Computed values

paratellurite (tellurium dioxide) by diffusion Monte Carlo on cohesion (with LDA's fixed nodes, against r2SCAN) -> correction by diffusion Monte Carlo to the cohesive energy -0.16 eV per atom